CrY3C3 (space group Cmcm) by r²SCAN -> shear modulus G 69.8 GPa, elastic modulus (E) 177 GPa, Poisson's ratio 0.26, ρ 5.18 g/cm3, K 124 GPa, elastic anisotropy index Aᵁ 0.29
NbNiPt2 (space group Pmmn) by r²SCAN -> shear modulus G 94.9 GPa, elastic modulus (E) 254 GPa, Poisson's ratio 0.34, ρ 15.5 g/cm3, K 259 GPa, elastic anisotropy index Aᵁ 0.42